Simulation summary

According to optB88-vdW on rev-vdW-DF2 geometries, an ordered monolayer of the silanetriol C11H26O3Si (O-H* + R-Si(OH)3 → O-Si(OH)2R* + H2O, R = undecyl) on surface-hydroxylated alpha-Al2O3(0001) with bridged OH groups at an areal density of 15.3 nm⁻² (remark: not checked against measurements; the silanes aren't cross-linked; a small difference, which magnifies errors) has an energy change per molecule added on taking the packing density from 3.41 to 5.11 per nm² (negative if energy is released) of -0.4 eV.
At the rev-vdW-DF2//r²SCAN+rVV10 level, an inhibitor layer of octylphosphonic acid (bound by OctPO3H2 + OH* → PC8H18O3* + H2O) on amorphous SiO2 with 4.1 OH per nm² (1.45 nm² cell) (remark: r2SCAN+rVV10 missed its lab check on layers' densities and losses; one patch of a glass that a learned potential made; the slab has a lower form) shows a differential reaction energy per molecule between coverages of 0 and 0.7 nm⁻² of -1.11 eV, a differential reaction energy per molecule between coverages of 0.7 and 1.4 nm⁻² of -0.79 eV, a differential reaction energy per molecule between coverages of 1.4 and 2.1 nm⁻² of -0.62 eV, a differential reaction energy per molecule between coverages of 2.1 and 2.8 nm⁻² of -0.94 eV, a differential reaction energy per molecule between coverages of 2.8 and 3.4 nm⁻² of -0.25 eV and a differential reaction energy per molecule between coverages of 3.4 and 4.1 nm⁻² of -0.72 eV.
At the optB88-vdW//r²SCAN+rVV10 level, an inhibitor layer of methanesulfonic acid (bound by MeSO3H → CH3SO3* + ½ H2) on bare W(110) (1.48 nm² cell) (remark: r2SCAN+rVV10 missed its lab check on layers' densities and losses) shows a differential reaction energy per molecule between coverages of 0 and 0.7 nm⁻² of -2.52 eV, a differential reaction energy per molecule between coverages of 0.7 and 1.3 nm⁻² of -2.53 eV, a differential reaction energy per molecule between coverages of 1.3 and 2 nm⁻² of -2.43 eV, a differential reaction energy per molecule between coverages of 2 and 2.7 nm⁻² of -2.53 eV, a differential reaction energy per molecule between coverages of 2.7 and 3.4 nm⁻² of -2.73 eV and a differential reaction energy per molecule between coverages of 3.4 and 4 nm⁻² of -2.65 eV.
According to rev-vdW-DF2, an ordered monolayer of the phosphonic acid C11H23O3P (R-PO(OH)2 → RPO3H* + ½ H2, R = undec-10-enyl) on adsorbate-free Cu(111) surface (remark: not checked against measurements; a small difference, which magnifies errors) has an energy change per molecule added on taking the packing density from 3.64 to 4.55 per nm² (negative if energy is released) of -2.2 eV and an energy change per molecule added on taking the packing density from 4.55 to 5.21 per nm² (negative if energy is released) of -1.9 eV.
At the optB88-vdW//r²SCAN+rVV10 level, an inhibitor layer of butanethiol (bound by BuSH + OH* → C4H9S* + H2O) on a-HfO2 with a surface OH coverage of 6.7 per nm² (1.19 nm² of surface per supercell) (remark: r2SCAN+rVV10 missed its lab check on layers' densities and losses; one patch of a glass that a learned potential made) shows a differential reaction energy per molecule between coverages of 0 and 0.8 nm⁻² of -0.24 eV, a differential reaction energy per molecule between coverages of 0.8 and 1.7 nm⁻² of -0.22 eV, a differential reaction energy per molecule between coverages of 1.7 and 2.5 nm⁻² of -0.26 eV, a differential reaction energy per molecule between coverages of 2.5 and 3.3 nm⁻² of -0.23 eV and a differential reaction energy per molecule between coverages of 3.3 and 4.2 nm⁻² of 0.44 eV.
At the r²SCAN+rVV10 level, an inhibitor layer of hexanethiol (bound by HexSH → C6H13S* + ½ H2) on Ru(0001) (clean surface) (1.57 nm² of surface per supercell) (remark: this method missed its lab check on layers' densities and losses) shows a differential reaction energy per molecule between coverages of 3.8 and 4.4 nm⁻² of -2.69 eV, a differential reaction energy per molecule between coverages of 4.4 and 5.1 nm⁻² of -1.97 eV, a differential reaction energy per molecule between coverages of 5.1 and 5.7 nm⁻² of -1.91 eV and a differential reaction energy per molecule between coverages of 5.7 and 6.3 nm⁻² of -0.06 eV.